crystal  symmetry  case  theory  result
L10 NbIr  -  -  DFT (r2SCAN)  mean density of states in a window of roughly ±0.2 eV centred on EF 0.765 states/eV per atom; ⟨vF⟩ 6.482 10⁵ m/s
TaPt2  Cmcm  -  DFT (LDA)  mean density of states in a window of roughly ±0.2 eV centred on EF 0.417 states/eV per atom
trigonal Pt3Au2  P-3m1  ε_biax = +3% in the (11-20) plane, all other strains zero  hybrid DFT (HSE06)  mean density of states in a window of roughly ±0.2 eV centred on EF 0.640 states/eV per atom; total energy per atom referenced to zero strain 37.21 meV/atom; mean biaxial stress (tension positive) 11.48 GPa
LaAg3Ga  Cm  -  rev-vdW-DF2  mean density of states in a window of roughly ±0.2 eV centred on EF 0.445 states/eV per atom
tetragonal TaPt  P4/nmm  biaxially strained by +3% in the (100) plane  r2SCAN+D3(BJ)  mean density of states in a window of roughly ±0.2 eV centred on EF 0.437 states/eV per atom; ⟨vF⟩ 5.996 10⁵ m/s; total energy per atom referenced to zero strain 20.96 meV/atom; mean biaxial stress (tension positive) 6.220 GPa
tetragonal PdAu2Zn  I-4m2  at the lattice parameters of NiAu2Zn  r2SCAN+rVV10  mean density of states in a window of roughly ±0.2 eV centred on EF 0.228 states/eV per atom; ⟨vF⟩ 11.62 10⁵ m/s
tetragonal Ti2NbSn  P4/mmm  -  hybrid DFT (HSE06)  mean density of states in a window of roughly ±0.2 eV centred on EF 0.471 states/eV per atom; ⟨vF⟩ 4.868 10⁵ m/s
trigonal Ge6SiC  P3m1  -  PBEsol+SOC  mean density of states in a window of roughly ±0.2 eV centred on EF 0.087 states/eV per atom
hexagonal Zr2MoC  P-6m2  -  DFT (PBEsol)  mean density of states in a window of roughly ±0.2 eV centred on EF 0.997 states/eV per atom
rhombohedral Ti2GaN  R3m  -  WC  mean density of states in a window of roughly ±0.2 eV centred on EF 0.470 states/eV per atom; ⟨vF⟩ 3.301 10⁵ m/s
trigonal Ba2Cu  P-3m1  -  DFT (r2SCAN)  mean density of states in a window of roughly ±0.2 eV centred on EF 0.896 states/eV per atom; ⟨vF⟩ 3.943 10⁵ m/s; intraband plasma frequency ωp (isotropic average) 2.996 eV; intraband plasma energy for polarisation parallel to the basal plane 2.940 eV; c-axis unscreened plasma energy 3.105 eV; directionally averaged resistivity–mean free path product 24.16 10⁻¹⁶ Ω m²
cubic NiCuTe  F-43m  biaxially strained by -1% in the (001) plane  DFT (r2SCAN)  mean density of states in a window of roughly ±0.2 eV centred on EF 0.507 states/eV per atom; ⟨vF⟩ 6.075 10⁵ m/s; total energy per atom referenced to zero strain 1.109 meV/atom; mean biaxial stress (tension positive) -0.917 GPa